First-principles data

| crystal | system | functional | remark | result |
|---|---|---|---|---|
| amorphous 2:1:3 indium-gallium-zinc oxide | O atom (bonded to 1 Ga and 3 Zn; 3.50 Å from the defect) at interstitial H (charge -1; as a hydroxyl; nearest metals Zn at 2.2 Å, In at 2.4 Å, In at 2.6 Å, Zn at 2.7 Å and Zn at 2.8 Å) | HSE06 on r2SCAN geometries | such values missed their lab check; a learned potential made the glass; it may ionize in a larger cell; metals trap two of the electrons, and in HSE06 such forms are almost never as stable as charge +1 | quadrupole coupling C_Q of ¹⁷O 2.18 MHz |
| amorphous 2:1:2 indium-gallium-zinc oxide | O atom (bonded to 1 Ga and 3 Zn; 2.88 Å from the defect) at an O vacancy with one H 3.2 Å away (charge -1; as H on metal; the missing O was bonded to 1 In, 1 Ga and 2 Zn; the metals nearest to the vacant site are Ga at 1.5 Å, In at 1.9 Å, Zn at 2.2 Å, In at 3.0 Å and In at 3.6 Å) | r2SCAN | such values missed their lab check; a learned potential made the glass; metals trap two of the electrons, and in HSE06 such forms are almost never as stable as charge +1 | quadrupole coupling C_Q of ¹⁷O -2.78 MHz; field-gradient asymmetry η 0.81 |
| a-In$_2$O$_3$ | O atom (bonded to 3 In; 2.54 Å from the defect) at an O vacancy holding one H (charge -1; as H on metal; the missing O was bonded to 4 In; nearest metals In at 1.9 Å, In at 2.2 Å, In at 2.4 Å, In at 2.4 Å and In at 3.4 Å) | HSE06 on r2SCAN geometries | such values missed their lab check; a learned potential made the glass; it may ionize in a larger cell; metals trap two of the electrons, and in HSE06 such forms are almost never as stable as charge +1; includes a lasting rearrangement of the glass | quadrupole coupling C_Q of ¹⁷O 5.46 MHz |
| amorphous 2:3:1 indium-gallium-zinc oxide | O atom (bonded to 1 In and 2 Ga; 3.38 Å from the defect) at interstitial H (charge +1; as a hydroxyl; nearest metals Ga at 2.3 Å, Ga at 2.6 Å, In at 2.6 Å, In at 3.0 Å and Ga at 3.0 Å) | LAK on r2SCAN geometries | such values missed their lab check; a learned potential made the glass | quadrupole coupling C_Q of ¹⁷O 5.26 MHz |
| amorphous InGaZnO4 of low density (5.53 g/cm³) | O atom (bonded to 3 Ga; 2.50 Å from the defect) at an O vacancy with one H 4.3 Å away (charge +1; as H on metal; the missing O was bonded to 3 Ga and 1 Zn; the metals nearest to the vacant site are Ga at 2.1 Å, Zn at 2.2 Å, Ga at 2.4 Å, Ga at 2.5 Å and Ga at 3.1 Å) | r2SCAN | such values missed their lab check; a learned potential made the glass; the structure isn't a minimum in HSE06 | quadrupole coupling C_Q of ¹⁷O 5.56 MHz; field-gradient asymmetry η 0.72 |
| amorphous 5:1:6 indium-gallium-zinc oxide | O atom (bonded to 1 In and 3 Zn at 2.00 to 2.11 Å), pristine, quenched model 5 | r2SCAN with semicore states | such values missed their lab check; a learned potential made the glass | quadrupole coupling C_Q of ¹⁷O 1.08 MHz |
| amorphous gallium-zinc oxide (1:1 Ga:Zn) | O atom (bonded to 2 Ga and 1 Zn at 1.83 to 1.96 Å), pristine, quenched model 3 | r2SCAN with semicore states | such values missed their lab check; a learned potential made the glass | quadrupole coupling C_Q of ¹⁷O 5.39 MHz |
| amorphous indium-gallium oxide (1:2 In:Ga) | O atom (bonded to 2 In and 2 Ga at 1.91 to 2.58 Å), pristine, quenched model 4 | LAK on r2SCAN geometries | such values missed their lab check; a learned potential made the glass | quadrupole coupling C_Q of ¹⁷O 2.87 MHz |